Calculated properties

formula, symmetry, case, functional, remark, result, experiment
MnP-type platinum silicide, -, "(010) facet, 3.6 Å film", r2SCAN+rVV10, -, workfunction 5.24 eV, PtSi (Pnma): work function = 5.4 eV (approximate mid-value of reported values)
HfZr2TiN4, No. 160, "Zr_{Ti}⁰ center, 32-atom cell, from the pure elements", GGA-PBEsol, -, formation energy -0.03 eV, -
niobium dioxide, No. 194, "isolated sheet, 3 layers", PBE+D3(BJ), -, ⟨dNN⟩ 2.076 Å; geometric thickness (center to center of the outermost atoms) 12.12 Å; mean interlayer distance 4.884 Å, -
In2CS, R3m, "(11-20) surface, 3.8 Å film", GGA-PBEsol, -, ionization potential 5.23 eV, -
LaTeCl, No. 62, -, revPBE+D3(BJ), -, calculated widest band gap in the vicinity of the Fermi level 0.756 eV; calculated gap between the highest occupied and lowest unoccupied levels 0.756 eV, -
NaScZn4N4, No. 10, "(100) facet, 17.3 Å film", GGA-PBE, doubtful: it includes the strain energy of another functional's geometry, γ_surf 0.80 J m⁻², -
LaZnSbO, No. 129, "(100) facet, 8.4 Å film", r²SCAN, -, ionization potential 3.07 eV, -
Sc5AlIn2N8, P2, -, GGA-PBEsol, -, directional harmonic mean hole mass ⟨1/mh*⟩⁻¹ 0.652 m₀; enthalpy of mixing ΔH_mix from the Cmm2 end members Sc5Al3N8 and Sc5In3N8 14.40 meV per atom, -
GaAlSbAs, No. 8, -, GGA-PBE, -, directional harmonic mean hole mass ⟨1/mh*⟩⁻¹ 0.092 m₀; enthalpy of mixing ΔH_mix from the Cm end members GaAlSb2 and GaAlAs2 12.96 meV per atom, -
rutile tin dioxide, No. 136, "(001) facet, 9.6 Å film", GGA-PBEsol, -, γ_surf 1.96 J m⁻², -
AlInB6N8, Cm, -, PET-OMat-S (machine-learned potential), -, G_VRH 114.5 GPa; Young's modulus E in the Hill approximation 287.6 GPa; highest zone-center phonon frequency of the computed cell 1181 cm^-1; enthalpy of mixing ΔH_mix from the Pm end members AlB3N4 and InB3N4 21.86 meV per atom; VRH Poisson's ratio 0.256; polycrystalline longitudinal sound velocity 9.367 km/s, -
orthorhombic magnesium silicon nitride, No. 33, -, PET-OMat-S (machine-learned potential), -, heat of formation -1.23 eV/atom, -
NiAl3, R-3m, "(11-20) surface, 4.3 Å film", GGA-PBEsol, -, workfunction 4.16 eV, -
HfZrTiN3, P3m1, "neutral Zr-on-Ti antisite, 24-atom cell, from the pure elements", GGA-PBEsol, -, formation energy 0.06 eV, -
Zr2SnGeO8, No. 10, -, rigid-ion Morse (force field), -, bulk modulus 254 GPa, -
Be5CdO6, No. 8, "V_{Be}⁰ center (site 1 of 5), 36-atom cell", GGA-PBEsol, -, total spin magnetic moment of the cell 2 μB; highest spin magnetic moment among all atomic sites 0.304 μB, -
NiW, P4/mmm, -, WC, -, DOS within ~0.2 eV of EF 0.912 states/eV per atom, -
ilmenite-type MnSnO3, R-3, "neutral Sn-on-Mn antisite, 40-atom cell", GGA-PBE, -, total spin magnetic moment of the cell 5 μB; highest spin magnetic moment among all atomic sites 4.052 μB, -
Zn5SeTe4, No. 160, "(11-20) facet, 4.2 Å film", r2SCAN+D3(BJ), -, CBM depth below vacuum 2.81 eV, -
Pt3Al, No. 140, "Cd_{Al} center, 1 in 8", r²SCAN, doubtful: it includes the strain energy of another functional's geometry, substitution energy E_sub 2.40 eV, -
Bi3SbS2Te4, No. 8, "(010) facet, 6.3 Å film", LDA, -, ⟨dNN⟩ 2.730 Å; z_max − z_min of the slab's atomic positions 6.942 Å; min. internuclear distance 2.359 Å, -
Zn3SeTe2, No. 156, "V_{Zn}⁰ center (site 4 of 6), 36-atom cell, from the pure elements", r²SCAN, -, formation energy 2.38 eV, -
rock-salt titanium nitride, No. 225, "B_{N} center, 1 in 16", r²SCAN, -, "cell length a 4.254 Å; doped-site bond distance d_avg, averaged over the 6 nearest neighbours 2.127 Å; relative variation of the volume per atom 1.030 %", -
HfPtSi2, No. 26, "(010) facet, 20.4 Å film", GGA-PBEsol, -, ⟨dNN⟩ 2.533 Å; z_max − z_min of the slab's atomic positions 19.43 Å; min. internuclear distance 2.445 Å, -
Ti2HfCN2, No. 139, "(110) facet, 6.6 Å film", r²SCAN, doubtful: it includes the strain energy of another functional's geometry, γ_surf 1.39 J m⁻², -
NbGeSb, No. 129, "(100) facet, 7.4 Å film", GGA-PBE, doubtful: it includes the strain energy of another functional's geometry, γ_surf 1.44 J m⁻², -
potassium chromium disulfide, No. 166, -, PW91, -, net magnetization 0.75 μ_B/atom, -
Ga4AlSb3As2, No. 44, -, r²SCAN, -, effective mass of electrons 0.04 m₀, -
Hg2ZnS2Se, P3m1, "(11-20) surface, 8.3 Å film", GGA-PBE, -, calculated Eg (direct) 0.997 eV, -
Be3ZnS2Te2, R3m, -, r²SCAN, -, heat of formation -0.71 eV/atom, -
InB2N3, No. 167, "isolated sheet, 2 layers", PBE+D2, -, ionization potential 5.45 eV, -
B2 AgSc, No. 221, "(110) facet, 14.4 Å film", WC, -, DOS within ~0.2 eV of EF 1.010 states/eV per atom, -